DFT results

[r2SCAN meta-GGA] Rb3LiOsO4 [C2/c, no. 15]: average QTAIM atomic volume of Rb = 24.9 Å³, average QTAIM atomic volume of Li = 2.9 Å³, average QTAIM atomic volume of Os = 20.0 Å³, average QTAIM atomic volume of O = 16.5 Å³
[r2SCAN meta-GGA] VMn11Ga2Al2 [R-3m]: DOS at the Fermi level = 0.61 per eV per atom